When La$_{Hf}$ in monoclinic HfO$_{2}$ (#14) (charge +2, spin 3/2, about C1 symmetry, nucleus: La with 7 O at 2.34 to 2.42 Å, part of the defect, 4.31 Å from the atom with the most spin) is calculated with DFT-HSE06 (remark: a lower, rearranged state exists; the isotropic part lacks core polarization), the isotropic ¹³⁹La hyperfine coupling a is 68.0 MHz and the axial ¹³⁹La hyperfine coupling b (A∥ = a + 2b) is -9.98 MHz.
When Al on La's site in hexagonal La2O3 (P-3m1) (charge -1, spin 1/2, about Cs symmetry, nucleus: La with 7 O at 2.37 to 2.83 Å, 3.9 Å from the atom with the most spin) is calculated with r²SCAN on HSE06 geometries (remark: hardly checked against measurements for such a metal; the cell is far too small for this state; the orbital term is left out, and may be large; the isotropic part lacks core polarization), the isotropic ¹³⁹La hyperfine coupling a is -9.37 MHz and the axial ¹³⁹La hyperfine coupling b (A∥ = a + 2b) is 3.43 MHz.
We ran PBEsol on HSE06 geometries on La$_{Hf}$ in ordered Hf$_{0.5}$Zr$_{0.5}$O$_{2}$ (#7) (polar orthorhombic phase, Hf and Zr in alternate (001) planes, charge +2, spin 3/2, about C1 symmetry, nucleus: La with 8 O at 2.29 to 2.95 Å, part of the defect, 4.66 Å from the atom with the most spin) (remark: a lower, rearranged state exists; the defect's images may have set the spin's place; the isotropic part lacks core polarization) and found that its isotropic ¹³⁹La hyperfine coupling a is 28.4 MHz and its axial ¹³⁹La hyperfine coupling b (A∥ = a + 2b) is 14.4 MHz.
We ran r²SCAN on HSE06 geometries on La$_{Zr}$ in monoclinic ZrO$_{2}$ (#14) (charge 0, spin 1/2, about C1 symmetry, nucleus: La with 7 O at 2.25 to 2.44 Å, part of the defect, 2.37 Å from the atom with the most spin) (remark: a lower, rearranged state exists; the isotropic part lacks core polarization) and found that its isotropic ¹³⁹La hyperfine coupling a is 137 MHz and its axial ¹³⁹La hyperfine coupling b (A∥ = a + 2b) is 42.8 MHz.